Relaxed structures from a DFT study of Ga on Si's site at the Si core of the Frank partial of vacancy type in SiC (P63mc)

They can include metastable forms and reference structures, such as a clean host or a free molecule. Learned potentials proposed many of the starting structures, and made any amorphous part.

The defect in the dipole's cell (C360GaSi359, charge -1), relaxed in r2SCAN:
720
Lattice="15.9459 -19.0004 0.0069 16.0182 19.0004 0.1043 0 0 12.3107" pbc="T T T"
Si 19.473 -8.436 0.049
C 21.25 -9.001 0.052
C 14.196 -6.485 0.05
C 19.478 -6.548 0.072
Si 15.982 -5.929 0.069
Si 21.234 -5.868 0.075
C 16.031 -4.058 0.106
C 21.247 -4.002 0.096
C 10.71 -3.705 0.068
Si 17.796 -3.438 0.111
Si 12.55 -3.335 0.104
C 8.989 2.861 0.12
Si 21.251 3.991 0.148
C 10.689 5.601 0.117
Si 7.116 5.743 0.067
C 16.012 5.928 0.124
C 21.277 5.853 0.107
Si 12.458 6.373 0.12
Si 17.771 6.571 0.116
C 7.125 7.649 0.065
C 12.469 8.249 0.097
C 17.769 8.462 0.091
Si 10.66 8.68 0.087
Si 15.991 9.079 0.091
C 10.662 10.557 0.066
C 17.875 -1.565 0.152
C 12.694 -1.51 0.188
Si 10.982 -0.871 0.237
Si 16.136 -0.935 0.162
Si 21.367 -0.916 0.152
C 16.128 0.929 0.195
Si 14.393 1.549 0.209
Si 19.545 1.55 0.224
C 14.296 3.408 0.164
C 19.495 3.421 0.158
Si 10.735 3.743 0.155
Si 16.035 4.055 0.154
C 11.045 0.917 0.296
C 21.279 0.915 0.307
Si 9.224 1.022 0.399
Si 6.351 0.231 1.222
C 4.49 -0.357 1.343
C 25.259 0.464 1.344
C 7.999 -3.315 1.405
C 2.628 -2.901 1.442
Si 4.453 -2.306 1.416
Si 0.776 0.32 1.421
C 16.78 -16.751 1.467
C 18.616 -14.2 1.519
C 13.233 -14.025 1.5
Si 15.031 -13.483 1.511
Si 20.404 -13.52 1.548
C 15.042 -11.564 1.542
C 9.73 -11.091 1.518
Si 13.286 -10.817 1.536
C 7.945 -8.382 1.5
Si 11.514 -8.143 1.538
C 6.166 -5.672 1.475
Si 7.97 -5.221 1.461
Si 24.241 -1.113 1.538
C 30.885 -0.306 1.532
Si 27.194 0.563 1.468
C 6.347 2.284 1.479
Si 2.659 2.876 1.468
C 20.4 -11.59 1.574
Si 18.607 -10.996 1.562
C 18.597 -9.096 1.582
C 13.266 -8.925 1.555
C 23.921 -8.756 1.602
Si 16.83 -8.455 1.577
Si 22.117 -8.31 1.597
C 16.843 -6.566 1.605
C 22.111 -6.444 1.612
C 11.52 -6.261 1.556
Si 18.61 -5.937 1.615
Si 13.34 -5.83 1.592
Si 23.861 -5.716 1.601
C 18.644 -4.064 1.644
C 13.399 -3.981 1.639
C 23.82 -3.899 1.608
Si 20.396 -3.406 1.644
Si 9.817 -3.01 1.61
Si 25.485 -3.003 1.585
C 29.162 -2.977 1.644
C 27.36 2.551 1.569
Si 29.187 3.037 1.572
Si 8.037 3.305 1.632
Si 23.88 3.802 1.577
C 8.028 5.214 1.619
C 23.933 5.651 1.588
Si 25.753 6.011 1.601
Si 9.777 6.094 1.647
Si 20.416 6.509 1.643
C 9.796 7.976 1.629
Si 7.981 8.369 1.607
C 15.124 8.419 1.635
C 20.418 8.392 1.621
Si 23.994 8.728 1.608
Si 13.33 8.941 1.631
Si 18.655 9.078 1.625
C 13.321 10.835 1.608
C 18.642 10.976 1.606
Si 11.513 11.299 1.602
Si 22.202 11.418 1.601
Si 16.857 11.634 1.604
C 11.499 13.204 1.59
C 16.843 13.553 1.583
Si 13.226 14.098 1.59
Si 18.636 14.174 1.575
Si 14.962 16.74 1.563
Si 15.184 -3.417 1.651
C 15.28 -1.553 1.699
C 20.493 -1.545 1.685
Si 13.553 -0.915 1.725
Si 18.736 -0.938 1.695
Si 16.962 1.561 1.733
C 11.681 3.319 1.706
C 16.898 3.437 1.697
C 22.094 3.361 1.691
Si 13.412 3.988 1.698
Si 18.644 4.055 1.692
C 13.373 5.838 1.664
C 18.642 5.931 1.659
Si 15.126 6.535 1.659
C 9.952 -1.179 1.805
C 13.571 0.926 1.758
C 18.699 0.927 1.753
Si 11.83 1.505 1.809
Si 22.173 1.514 1.885
C 8.765 -0.069 2.046
C 7.282 -0.558 2.609
Si 24.481 1.276 2.829
Si 7.179 -2.508 2.899
Si 3.56 0.304 2.915
C 14.039 -16.687 3.002
Si 15.869 -16.098 3.011
C 15.912 -14.169 3.046
Si 12.381 -13.291 3.043
Si 8.847 -7.845 3.039
C 8.833 -5.946 3.018
Si 5.312 -4.946 3.006
C 5.347 -3.002 2.966
C 1.716 -0.324 2.951
C 28.06 -0.262 3.033
C 3.584 2.237 2.998
Si 5.401 2.906 3.026
Si 17.711 -13.556 3.061
C 17.716 -11.636 3.093
C 12.383 -11.376 3.07
Si 15.942 -10.967 3.087
Si 21.263 -10.888 3.122
Si 10.636 -10.564 3.06
C 15.935 -9.071 3.109
C 21.25 -9 3.131
C 10.6 -8.672 3.07
Si 14.178 -8.363 3.101
Si 19.473 -8.436 3.127
Si 24.798 -8.044 3.14
C 14.196 -6.485 3.128
C 24.797 -6.176 3.139
Si 15.982 -5.929 3.147
Si 10.662 -5.569 3.095
Si 26.525 -5.273 3.131
C 10.71 -3.705 3.145
Si 22.984 -3.32 3.14
C 26.49 -3.348 3.126
Si 28.175 -2.356 3.094
C 23.156 -1.422 3.111
Si 29.954 0.352 3.066
C 24.698 3.098 3.095
Si 26.544 3.337 3.111
C 5.381 4.869 3.079
C 26.599 5.26 3.137
Si 7.116 5.743 3.144
Si 23.075 6.332 3.139
C 7.125 7.649 3.143
C 23.077 8.208 3.145
C 10.663 10.557 3.144
C 21.305 10.849 3.143
C 15.977 10.975 3.147
Si 14.176 11.549 3.145
Si 19.538 11.588 3.141
C 14.154 13.476 3.13
C 19.53 13.507 3.118
Si 15.929 14.186 3.12
C 15.919 16.116 3.102
Si 17.728 16.748 3.086
C 19.478 -6.548 3.151
Si 21.234 -5.867 3.154
C 16.03 -4.058 3.184
C 21.244 -4.002 3.177
Si 17.795 -3.438 3.189
Si 12.55 -3.335 3.182
C 17.875 -1.565 3.229
Si 16.136 -0.935 3.24
Si 21.364 -0.915 3.23
C 8.989 2.861 3.198
C 14.296 3.408 3.242
C 19.494 3.422 3.235
Si 10.735 3.743 3.233
Si 21.251 3.991 3.225
Si 16.034 4.055 3.232
C 10.689 5.601 3.195
C 16.012 5.928 3.202
C 21.276 5.853 3.184
Si 12.458 6.372 3.198
Si 17.772 6.57 3.194
C 12.468 8.249 3.175
C 17.77 8.461 3.169
Si 10.66 8.679 3.165
Si 21.321 8.958 3.156
Si 15.992 9.076 3.169
C 12.694 -1.51 3.266
Si 10.982 -0.871 3.315
C 16.128 0.929 3.273
Si 14.392 1.549 3.287
Si 19.543 1.55 3.302
C 11.045 0.917 3.373
C 21.278 0.916 3.384
Si 9.224 1.022 3.477
Si 6.352 0.231 4.3
C 4.491 -0.357 4.421
C 25.258 0.462 4.422
C 16.78 -16.753 4.545
Si 7.97 -5.221 4.539
C 8 -3.315 4.483
C 2.634 -2.902 4.522
Si 4.457 -2.306 4.495
Si 0.783 0.321 4.499
Si 27.189 0.529 4.549
Si 2.66 2.876 4.545
C 18.616 -14.201 4.597
C 13.231 -14.032 4.577
Si 15.03 -13.487 4.589
Si 20.404 -13.52 4.625
C 15.041 -11.567 4.62
C 9.729 -11.091 4.595
Si 18.606 -10.997 4.639
Si 13.285 -10.818 4.613
C 13.266 -8.926 4.632
C 7.945 -8.382 4.578
Si 11.514 -8.143 4.616
C 11.52 -6.261 4.634
C 6.166 -5.672 4.553
Si 24.232 -1.108 4.615
C 30.89 -0.307 4.612
C 6.348 2.284 4.556
C 27.363 2.527 4.638
Si 29.185 3.027 4.65
Si 14.97 16.749 4.63
C 20.399 -11.59 4.652
C 18.597 -9.097 4.659
C 23.923 -8.752 4.679
Si 16.83 -8.456 4.655
Si 22.118 -8.308 4.674
C 16.843 -6.567 4.682
C 22.116 -6.441 4.689
Si 18.609 -5.937 4.693
Si 13.34 -5.83 4.669
Si 23.866 -5.713 4.678
C 18.643 -4.064 4.723
C 13.398 -3.981 4.717
C 23.841 -3.894 4.677
Si 15.183 -3.417 4.728
Si 20.394 -3.405 4.722
Si 9.817 -3.01 4.687
Si 25.5 -2.983 4.665
C 29.108 -2.939 4.656
Si 8.037 3.305 4.71
Si 23.879 3.802 4.654
C 8.028 5.214 4.696
C 23.932 5.651 4.666
C 13.373 5.838 4.741
C 18.642 5.931 4.736
Si 25.753 6.01 4.679
Si 9.777 6.094 4.725
Si 15.126 6.534 4.737
Si 20.416 6.509 4.721
C 9.796 7.976 4.707
Si 7.981 8.371 4.684
C 15.124 8.419 4.713
C 20.418 8.392 4.699
Si 23.994 8.728 4.685
Si 13.329 8.938 4.71
Si 18.655 9.077 4.703
C 13.319 10.833 4.687
C 18.643 10.975 4.684
Si 11.511 11.295 4.68
Si 22.202 11.418 4.679
Si 16.858 11.632 4.681
C 11.496 13.208 4.668
C 16.846 13.552 4.661
Si 13.221 14.084 4.658
Si 18.639 14.174 4.653
C 15.28 -1.553 4.777
C 20.492 -1.544 4.763
Si 13.553 -0.915 4.803
Si 18.735 -0.937 4.773
C 13.571 0.926 4.836
C 18.698 0.927 4.831
Si 16.962 1.561 4.811
C 11.681 3.319 4.784
C 16.898 3.437 4.775
C 22.094 3.361 4.769
Si 13.412 3.988 4.775
Si 18.644 4.055 4.77
C 9.952 -1.179 4.883
Si 11.83 1.505 4.887
Si 22.172 1.514 4.962
C 8.766 -0.069 5.124
C 7.283 -0.558 5.687
Si 24.482 1.275 5.909
C 5.349 -3.002 6.044
Si 7.181 -2.508 5.977
C 1.717 -0.325 6.029
Si 3.562 0.304 5.993
C 14.038 -16.69 6.08
Si 15.869 -16.099 6.089
C 15.911 -14.171 6.123
Si 17.71 -13.557 6.139
Si 12.381 -13.294 6.12
C 12.383 -11.378 6.147
Si 10.636 -10.563 6.137
C 10.601 -8.672 6.148
Si 8.847 -7.845 6.117
C 8.833 -5.946 6.096
Si 5.313 -4.946 6.084
C 28.058 -0.268 6.115
Si 29.957 0.352 6.148
C 3.584 2.237 6.076
Si 5.401 2.906 6.104
C 17.716 -11.637 6.171
Si 15.941 -10.968 6.164
Si 21.263 -10.887 6.199
C 15.935 -9.072 6.186
C 21.251 -8.999 6.207
Si 14.178 -8.363 6.178
Si 19.473 -8.435 6.204
Si 24.798 -8.044 6.219
C 14.196 -6.485 6.206
C 19.48 -6.548 6.228
C 24.799 -6.174 6.217
Si 15.982 -5.928 6.224
Si 21.236 -5.867 6.231
Si 10.662 -5.569 6.173
Si 26.523 -5.271 6.213
C 10.71 -3.705 6.223
Si 22.993 -3.319 6.214
C 26.49 -3.342 6.206
Si 28.16 -2.342 6.178
C 23.158 -1.422 6.188
C 24.698 3.096 6.171
Si 26.545 3.328 6.187
C 5.381 4.869 6.157
C 26.6 5.254 6.212
Si 7.116 5.743 6.222
Si 23.074 6.332 6.216
C 7.125 7.65 6.22
C 23.076 8.208 6.223
C 17.769 8.462 6.247
Si 10.659 8.678 6.243
Si 21.321 8.958 6.233
Si 15.991 9.077 6.247
C 10.662 10.557 6.221
C 21.305 10.849 6.221
C 15.975 10.977 6.224
Si 14.174 11.549 6.22
Si 19.538 11.587 6.218
C 14.15 13.487 6.2
C 19.532 13.507 6.196
Si 15.929 14.185 6.195
C 15.906 16.114 6.172
Si 17.727 16.748 6.16
C 16.029 -4.058 6.261
C 21.251 -4.001 6.251
Si 17.793 -3.437 6.267
Si 12.55 -3.335 6.26
C 17.875 -1.564 6.307
C 12.694 -1.51 6.343
Si 16.136 -0.935 6.318
Si 21.364 -0.915 6.308
C 8.989 2.861 6.275
C 14.296 3.408 6.319
C 19.494 3.421 6.313
Si 10.735 3.743 6.31
Si 21.251 3.991 6.303
Si 16.034 4.055 6.31
C 10.689 5.6 6.272
C 16.012 5.928 6.28
C 21.276 5.853 6.262
Si 12.458 6.372 6.275
Si 17.771 6.57 6.272
C 12.468 8.247 6.253
Si 10.982 -0.871 6.392
C 16.128 0.93 6.35
Si 14.392 1.549 6.365
Si 19.544 1.55 6.38
C 11.045 0.917 6.451
C 21.279 0.916 6.462
Si 9.224 1.022 6.554
Si 6.352 0.231 7.378
C 4.491 -0.357 7.498
C 25.259 0.462 7.501
C 16.78 -16.752 7.623
C 6.166 -5.672 7.631
Si 7.97 -5.221 7.617
C 8 -3.315 7.561
C 2.634 -2.902 7.596
Si 4.457 -2.306 7.57
Si 0.783 0.321 7.579
Si 27.189 0.529 7.637
C 6.348 2.284 7.634
Si 2.66 2.876 7.623
C 18.616 -14.201 7.674
C 13.231 -14.032 7.654
Si 15.03 -13.486 7.667
Si 20.404 -13.52 7.703
C 15.041 -11.566 7.697
C 20.399 -11.59 7.729
C 9.729 -11.091 7.672
Si 18.607 -10.997 7.717
Si 13.285 -10.818 7.691
C 18.597 -9.097 7.736
C 13.266 -8.926 7.709
Si 16.83 -8.456 7.732
C 7.945 -8.382 7.656
Si 11.514 -8.143 7.693
C 11.52 -6.261 7.712
Si 13.34 -5.83 7.747
C 29.109 -2.938 7.708
Si 24.233 -1.107 7.696
C 30.891 -0.307 7.69
C 27.364 2.528 7.715
Si 29.185 3.028 7.729
Si 23.879 3.803 7.732
C 23.932 5.651 7.742
C 11.496 13.208 7.744
C 16.846 13.552 7.736
Si 13.221 14.084 7.736
Si 18.639 14.174 7.73
Si 14.971 16.749 7.708
C 23.923 -8.752 7.756
Si 22.118 -8.308 7.752
C 16.843 -6.567 7.759
C 22.116 -6.441 7.766
Si 18.609 -5.937 7.769
Si 23.867 -5.713 7.757
C 18.643 -4.064 7.798
C 13.398 -3.981 7.794
C 23.841 -3.894 7.753
Si 15.183 -3.417 7.806
Si 20.395 -3.405 7.797
Si 9.817 -3.01 7.765
Si 25.5 -2.982 7.753
C 20.493 -1.544 7.84
Si 8.037 3.305 7.788
C 22.094 3.361 7.846
Si 18.644 4.055 7.847
C 8.028 5.214 7.774
C 13.373 5.838 7.819
C 18.642 5.931 7.814
Si 25.753 6.011 7.754
Si 9.777 6.094 7.803
Si 15.126 6.534 7.814
Si 20.416 6.509 7.799
C 9.796 7.976 7.784
Si 7.981 8.371 7.761
C 15.124 8.419 7.79
C 20.418 8.392 7.777
Si 23.994 8.728 7.763
Si 13.329 8.938 7.787
Si 18.655 9.077 7.781
C 13.319 10.833 7.762
C 18.643 10.975 7.761
Si 11.511 11.296 7.758
Si 22.202 11.418 7.757
Si 16.858 11.632 7.759
C 15.28 -1.553 7.855
Si 13.553 -0.915 7.881
Si 18.735 -0.937 7.851
C 13.571 0.926 7.913
C 18.699 0.927 7.909
Si 16.962 1.561 7.889
C 11.681 3.319 7.862
C 16.898 3.437 7.852
Si 13.412 3.988 7.853
C 9.952 -1.179 7.96
Si 11.83 1.505 7.965
Si 22.173 1.515 8.04
C 8.765 -0.069 8.201
C 7.282 -0.558 8.765
Si 24.484 1.277 8.989
C 5.346 -3.002 9.122
Si 7.179 -2.508 9.054
C 1.717 -0.324 9.107
Si 3.56 0.304 9.071
C 14.039 -16.686 9.158
Si 15.87 -16.098 9.168
C 15.912 -14.169 9.201
Si 17.711 -13.556 9.217
Si 12.381 -13.29 9.197
C 17.716 -11.636 9.248
C 12.383 -11.376 9.225
Si 15.942 -10.967 9.242
Si 10.636 -10.563 9.214
C 10.6 -8.672 9.225
Si 8.847 -7.845 9.195
C 8.833 -5.946 9.174
Si 5.312 -4.945 9.162
C 28.06 -0.261 9.196
Si 29.955 0.353 9.23
C 3.585 2.237 9.153
Si 5.401 2.906 9.181
C 24.699 3.099 9.248
C 5.381 4.869 9.234
C 15.919 16.116 9.242
Si 17.728 16.748 9.234
Si 21.263 -10.888 9.277
C 15.935 -9.071 9.264
C 21.25 -9 9.284
Si 14.178 -8.363 9.256
Si 19.473 -8.435 9.281
Si 24.798 -8.044 9.297
C 14.196 -6.485 9.283
C 19.478 -6.548 9.304
C 24.798 -6.176 9.294
Si 15.982 -5.928 9.302
Si 21.234 -5.867 9.308
Si 10.661 -5.569 9.25
Si 26.525 -5.272 9.295
C 16.03 -4.058 9.339
C 21.245 -4.002 9.325
C 10.71 -3.705 9.301
Si 17.795 -3.438 9.344
Si 12.55 -3.335 9.338
Si 22.985 -3.32 9.289
C 26.49 -3.347 9.287
Si 28.175 -2.355 9.261
C 23.158 -1.422 9.266
Si 26.544 3.34 9.262
C 26.599 5.262 9.286
C 10.689 5.601 9.35
Si 7.116 5.743 9.299
C 21.276 5.853 9.34
Si 23.075 6.333 9.294
Si 17.772 6.57 9.349
C 7.125 7.649 9.297
C 12.468 8.249 9.331
C 23.077 8.208 9.3
C 17.77 8.461 9.324
Si 10.66 8.679 9.321
Si 21.321 8.958 9.311
Si 15.992 9.077 9.324
C 10.663 10.557 9.299
C 21.305 10.849 9.298
C 15.977 10.976 9.302
Si 14.176 11.549 9.295
Si 19.538 11.588 9.296
C 14.154 13.477 9.271
C 19.53 13.507 9.274
Si 15.929 14.187 9.27
C 17.875 -1.565 9.385
C 12.694 -1.51 9.421
Si 16.136 -0.935 9.396
Si 21.365 -0.914 9.386
C 16.128 0.929 9.428
Si 14.393 1.549 9.442
C 8.989 2.861 9.353
C 14.296 3.408 9.397
C 19.495 3.422 9.391
Si 10.735 3.743 9.388
Si 21.251 3.991 9.381
Si 16.034 4.055 9.388
C 16.012 5.928 9.357
Si 12.458 6.372 9.353
Si 10.982 -0.871 9.47
C 11.045 0.917 9.529
C 21.28 0.916 9.54
Si 19.545 1.55 9.458
Si 9.224 1.022 9.632
Si 6.351 0.231 10.456
C 7.999 -3.315 10.638
Si 4.453 -2.306 10.649
C 4.49 -0.357 10.576
C 25.262 0.466 10.577
C 16.781 -16.751 10.7
C 13.233 -14.024 10.731
Si 15.032 -13.482 10.745
C 9.73 -11.09 10.75
C 7.945 -8.382 10.733
C 6.166 -5.672 10.709
Si 7.97 -5.221 10.694
C 29.162 -2.974 10.722
C 2.629 -2.901 10.675
Si 0.777 0.32 10.657
Si 27.197 0.566 10.715
C 6.347 2.284 10.712
Si 2.659 2.876 10.701
C 18.616 -14.2 10.752
Si 20.404 -13.52 10.78
C 15.042 -11.563 10.775
C 20.4 -11.59 10.807
Si 18.607 -10.996 10.794
Si 13.286 -10.817 10.768
C 18.597 -9.096 10.814
C 13.266 -8.925 10.787
C 23.922 -8.756 10.833
Si 16.83 -8.455 10.81
Si 22.117 -8.31 10.829
Si 11.514 -8.143 10.771
C 16.843 -6.566 10.837
C 22.112 -6.444 10.843
C 11.52 -6.261 10.789
Si 18.61 -5.937 10.847
Si 13.34 -5.83 10.825
Si 23.861 -5.715 10.835
C 23.821 -3.899 10.822
Si 9.817 -3.01 10.843
Si 25.487 -3.002 10.835
Si 24.243 -1.112 10.772
C 30.888 -0.306 10.769
C 27.361 2.555 10.784
Si 29.187 3.038 10.806
Si 23.88 3.803 10.81
C 23.933 5.652 10.821
Si 25.753 6.012 10.832
Si 7.981 8.37 10.838
Si 23.994 8.728 10.841
C 13.321 10.835 10.84
C 18.642 10.976 10.839
Si 11.513 11.299 10.835
Si 22.202 11.418 10.835
Si 16.857 11.634 10.837
C 11.499 13.205 10.822
C 16.843 13.553 10.814
Si 13.225 14.1 10.804
Si 18.636 14.174 10.808
Si 14.963 16.74 10.775
C 18.644 -4.064 10.876
C 13.399 -3.981 10.872
Si 15.184 -3.417 10.884
Si 20.397 -3.406 10.875
C 15.28 -1.553 10.932
C 20.493 -1.545 10.918
Si 18.736 -0.938 10.928
Si 8.037 3.305 10.865
C 11.681 3.319 10.939
C 16.898 3.437 10.93
C 22.094 3.362 10.924
Si 13.412 3.988 10.931
Si 18.644 4.055 10.925
C 8.028 5.214 10.851
C 13.373 5.838 10.897
C 18.642 5.931 10.892
Si 9.777 6.094 10.88
Si 15.126 6.535 10.892
Si 20.416 6.51 10.877
C 9.796 7.976 10.862
C 15.124 8.419 10.868
C 20.418 8.392 10.854
Si 13.33 8.941 10.865
Si 18.655 9.078 10.858
C 9.952 -1.179 11.038
Si 13.553 -0.915 10.958
C 13.571 0.926 10.991
C 18.699 0.927 10.986
Si 11.83 1.505 11.042
Si 16.963 1.561 10.966
Si 22.174 1.514 11.119
C 8.765 -0.069 11.279
C 7.282 -0.558 11.842
Si 7.179 -2.508 12.132
Si 3.559 0.304 12.149
Si 24.482 1.276 12.064
C 14.05 -16.668 12.235
Si 15.872 -16.09 12.245
Si 5.311 -4.945 12.239
C 5.346 -3.002 12.199
C 1.715 -0.325 12.185
C 3.584 2.237 12.231
C 15.916 -14.163 12.279
Si 17.713 -13.553 12.294
Si 12.382 -13.289 12.276
C 17.717 -11.634 12.326
C 12.383 -11.375 12.303
Si 15.943 -10.966 12.32
Si 10.637 -10.563 12.292
C 15.935 -9.071 12.342
C 10.6 -8.672 12.303
Si 14.179 -8.363 12.334
Si 8.847 -7.845 12.272
C 8.833 -5.946 12.251
Si 10.661 -5.569 12.328
Ga 28.142 -2.29 12.334
C 23.159 -1.423 12.343
C 28.066 -0.127 12.263
Si 29.943 0.376 12.301
Si 5.401 2.906 12.259
C 24.699 3.099 12.327
Si 26.545 3.339 12.342
C 5.381 4.869 12.312
C 15.903 16.115 12.328
Si 17.718 16.748 12.316
Si 21.263 -10.888 12.355
Si 24.795 -8.048 12.374
C 24.789 -6.187 12.372
Si 26.51 -5.278 12.368
C 26.403 -3.412 12.364
Si 22.99 -3.322 12.37
C 26.6 5.262 12.367
Si 23.075 6.333 12.372
C 23.077 8.208 12.378
Si 21.321 8.959 12.389
C 21.304 10.849 12.376
C 15.975 10.979 12.38
Si 14.173 11.557 12.375
Si 19.537 11.588 12.374
C 14.148 13.491 12.355
C 19.529 13.507 12.352
Si 15.923 14.189 12.35
